Computed values

orthorhombic LaYCrN₄ [#63] / r2SCAN meta-GGA / crystallographic density D_x 5.48 g/cm³ / energy relative to the most stable decomposition products 62 meV atom⁻¹ / crystal binding energy relative to isolated atoms 5.69 eV per atom
hexagonal lithium niobite [#194] / DFT (PBE) / net spin moment 0.00 μB/atom
triclinic Li₂Fe₅S₈ [#1] / r2SCAN meta-GGA / noncollinear stabilization energy relative to the most stable collinear configuration 0.0 meV per magnetic atom / energy lowering due to spin noncollinearity with the structure frozen 0.0 meV per magnetic atom / energy gain of noncoplanar order over the lowest coplanar or collinear state 0.0 meV per magnetic atom / energy gain of the lowest magnetic state found (collinear or noncollinear) over the trial's own order 0.0 meV per magnetic atom / net magnetization per magnetic atom after relaxation of the spin directions 0.80 μB / magnetisation μ₀M with spins free to rotate 0.15 T
rhombohedral ZnPtO₃ [#148] / HSE06 hybrid DFT / net spin moment 0.00 μB/atom
rhombohedral FeCrF₆ [#148] / r2SCAN+U / largest site-resolved magnetic moment 4.10 μB / volume magnetization μ_0M 0.24 T / FM stabilisation energy against the most favourable competing order -34.4 meV per magnetic atom
rhombohedral K₄CrSe₂Cl₃ [#166] / r2SCAN meta-GGA / formation enthalpy -1.75 eV per atom
Mg4Zr5Zn [P4/mmm] / r2SCAN meta-GGA / crystallographic density D_x 4.67 g/cm³ / energy relative to the most stable decomposition products -2 meV atom⁻¹ / crystal binding energy relative to isolated atoms 3.74 eV per atom / electronic DOS g(E_F) 0.68 per eV per atom
monoclinic LaThTaO₆ [#9] / r2SCAN meta-GGA / net spin moment 0.00 μB/atom
trigonal CsInSn₂S₆ [#162] / r2SCAN+rVV10 / cell volume per atom 30.2 A^3/atom
Ag3TaSe4 [I-42m] / DFT (PBE) / cell volume per atom 27.4 A^3/atom
triclinic Ni₉O₁₀ [#2] / r2SCAN+U / cell volume per atom 9.5 A^3/atom
cubic Hf₂Co [#227], no spin / r2SCAN meta-GGA / crystallographic density D_x 12.91 g/cm³ / crystal binding energy relative to isolated atoms 6.01 eV per atom / electronic DOS g(E_F) 0.802 per eV per atom